Simulation summary

Crystal  Symmetry  Theory  Result
Mg6CoO8  Fm-3m  r²SCAN+U  magnitude of e²qQ/h at the Co site 158 MHz; highest ν_NQR(Co) 33.9 MHz
MgTc₂O₈  P3̄m1  r²SCAN+rVV10  magnitude of e²qQ/h at the Tc site 3.24 MHz; highest ν_NQR(Tc) 0.541 MHz
Cs3Sc2CrTe6  C2/m  r²SCAN+rVV10  magnitude of e²qQ/h at the Cr site 1.09 MHz; highest ν_NQR(Cr) 0.599 MHz
Sr₂MnPd₃Ge₄  P4̄m2  r2SCAN  magnitude of e²qQ/h at the Mn site 15.9 MHz; highest ν_NQR(Mn) 4.76 MHz
ZrMn₅Al  Pnma  r2SCAN  magnitude of e²qQ/h at the Al site 3.44 MHz; highest ν_NQR(Al) 0.974 MHz
MgZr₅In₃  P6₃/mcm  r2SCAN  magnitude of e²qQ/h at the In site 111 MHz; highest ν_NQR(In) 17.7 MHz
LaMg₂Ga₂  I4/mmm  r2SCAN  magnitude of e²qQ/h at the Mg site 3.94 MHz; highest ν_NQR(Mg) 1.18 MHz; V_zz(Ga) 1.19 ×10²¹ V/m²; asymmetry parameter of the electric field gradient at Ga 0.00; magnitude of e²qQ/h at the Ga site 4.91 MHz; highest ν_NQR(Ga) 2.46 MHz
SrPd₂GaAs  P4/nmm  r2SCAN  magnitude of e²qQ/h at the Ga site 5.17 MHz; highest ν_NQR(Ga) 2.59 MHz; V_zz(As) 4.30 ×10²¹ V/m²; asymmetry parameter of the electric field gradient at As 0.00; magnitude of e²qQ/h at the As site 32.3 MHz; highest ν_NQR(As) 16.2 MHz
K₂BaMgBr₆  P2₁/c  r²SCAN+rVV10  magnitude of e²qQ/h at the Ba site 6.95 MHz; highest ν_NQR(Ba) 3.90 MHz; V_zz(Mg) 0.23 ×10²¹ V/m²; asymmetry parameter of the electric field gradient at Mg 0.93; magnitude of e²qQ/h at the Mg site 1.09 MHz; highest ν_NQR(Mg) 0.291 MHz
K₂HgZn₂H₆  P1̄  r2SCAN  magnitude of e²qQ/h at the Zn site 33.8 MHz; highest ν_NQR(Zn) 9.27 MHz
RbGaH2  Pnma  r2SCAN  magnitude of e²qQ/h at the Ga site 23.1 MHz; highest ν_NQR(Ga) 12.1 MHz
CaCuAs₂  Cmcm  r2SCAN  magnitude of e²qQ/h at the Cu site 14.9 MHz; highest ν_NQR(Cu) 7.77 MHz
Rb3Li2GaMo4O16  I-42d  r2SCAN  magnitude of e²qQ/h at the Ga site 6.17 MHz; highest ν_NQR(Ga) 3.09 MHz; V_zz(Mo) 2.24 ×10²¹ V/m²; asymmetry parameter of the electric field gradient at Mo 0.75; magnitude of e²qQ/h at the Mo site 1.19 MHz; highest ν_NQR(Mo) 0.328 MHz
Sc₃MnCu₂  P4/mmm  r2SCAN  magnitude of e²qQ/h at the Cu site 1.48 MHz; highest ν_NQR(Cu) 0.753 MHz
K2CoNpO6  I4/mmm  r²SCAN+U  magnitude of e²qQ/h at the Co site 42.9 MHz; highest ν_NQR(Co) 9.12 MHz
BaCrCoP₂  I4̄m2  r2SCAN  magnitude of e²qQ/h at the Cr site 10.6 MHz; highest ν_NQR(Cr) 5.28 MHz; V_zz(Co) 0.19 ×10²¹ V/m²; asymmetry parameter of the electric field gradient at Co 0.00; magnitude of e²qQ/h at the Co site 1.90 MHz; highest ν_NQR(Co) 0.408 MHz
CeCo₃B₂  P6/mmm  r2SCAN  magnitude of e²qQ/h at the B site 0.056 MHz; highest ν_NQR(B) 0.032 MHz
KGdCdTe3  Cmcm  r²SCAN+rVV10  magnitude of e²qQ/h at the Gd site 255 MHz; highest ν_NQR(Gd) 128 MHz; V_zz(Cd) -4.72 ×10²¹ V/m²; asymmetry parameter of the electric field gradient at Cd 0.57
SrRuGa₆  P4/mmm  r2SCAN  magnitude of e²qQ/h at the Ru site 12.7 MHz; highest ν_NQR(Ru) 3.80 MHz
KLiNp2Te4  Cmcm  r²SCAN+rVV10  magnitude of e²qQ/h at the Li site 0.046 MHz; highest ν_NQR(Li) 0.024 MHz
K₂NaScF₆  I4/m  r2SCAN  magnitude of e²qQ/h at the Na site 0.225 MHz; highest ν_NQR(Na) 0.113 MHz; V_zz(Sc) 0.22 ×10²¹ V/m²; asymmetry parameter of the electric field gradient at Sc 0.00; magnitude of e²qQ/h at the Sc site 1.18 MHz; highest ν_NQR(Sc) 0.254 MHz
K₂AuVSe₄  Fddd  r²SCAN+rVV10  magnitude of e²qQ/h at the V site 1.33 MHz; highest ν_NQR(V) 0.274 MHz; V_zz(Se) 15.4 ×10²¹ V/m²; asymmetry parameter of the electric field gradient at Se 0.78
ScCo₂B₂  I4/mmm  r2SCAN  magnitude of e²qQ/h at the Co site 22.5 MHz; highest ν_NQR(Co) 4.81 MHz; V_zz(B) 0.61 ×10²¹ V/m²; asymmetry parameter of the electric field gradient at B 0.00; magnitude of e²qQ/h at the B site 0.599 MHz; highest ν_NQR(B) 0.300 MHz
TiCuSn₄  P4/mcc  r2SCAN  magnitude of e²qQ/h at the Cu site 4.88 MHz; highest ν_NQR(Cu) 2.44 MHz; V_zz(Sn) -17.7 ×10²¹ V/m²; asymmetry parameter of the electric field gradient at Sn 0.28
BaSr₂Au₉  R3̄m  r2SCAN  magnitude of e²qQ/h at the Sr site 2.82 MHz; highest ν_NQR(Sr) 0.470 MHz
ScTi2Rh3  P4/mmm  r2SCAN  magnitude of e²qQ/h at the Ti site 0.794 MHz; highest ν_NQR(Ti) 0.170 MHz
C₉H₁₃NO₂S  P2₁  r²SCAN+rVV10  magnitude of e²qQ/h at the S site 5.98 MHz; highest ν_NQR(S) 3.11 MHz
BaSrGaAl  Amm2  r2SCAN  magnitude of e²qQ/h at the Sr site 17.0 MHz; highest ν_NQR(Sr) 2.83 MHz; V_zz(Ga) -4.91 ×10²¹ V/m²; asymmetry parameter of the electric field gradient at Ga 0.82; magnitude of e²qQ/h at the Ga site 20.3 MHz; highest ν_NQR(Ga) 11.2 MHz
La₂Pd₃ZnP₄  P4̄m2  r2SCAN  magnitude of e²qQ/h at the Zn site 1.96 MHz; highest ν_NQR(Zn) 0.589 MHz
Cu2Au3Zn2  C2/m  r2SCAN  magnitude of e²qQ/h at the Zn site 19.4 MHz; highest ν_NQR(Zn) 5.80 MHz
BaZnGaF7  P21/c  r2SCAN  magnitude of e²qQ/h at the Zn site 5.48 MHz; highest ν_NQR(Zn) 1.50 MHz; V_zz(Ga) 2.17 ×10²¹ V/m²; asymmetry parameter of the electric field gradient at Ga 0.58; magnitude of e²qQ/h at the Ga site 8.99 MHz; highest ν_NQR(Ga) 4.74 MHz
NiRh₅Zn₂B₂  P4/mbm  r2SCAN  magnitude of e²qQ/h at the Zn site 3.90 MHz; highest ν_NQR(Zn) 1.15 MHz; V_zz(B) 0.49 ×10²¹ V/m²; asymmetry parameter of the electric field gradient at B 0.57; magnitude of e²qQ/h at the B site 0.481 MHz; highest ν_NQR(B) 0.253 MHz